* orthorhombic In4Au2TiZr in Cmmm, No. 65: DFT-PBEsol average volume per atom 19.4 A^3/atom
* orthorhombic Si3CGe2 in C2221, No. 20, C(Si)[0] (next to 1 C), 24-atom supercell: vdW-DF3-opt2 computed widest band gap in the vicinity of the Fermi level 0.257 eV, computed gap between the highest occupied and lowest unoccupied levels 0.257 eV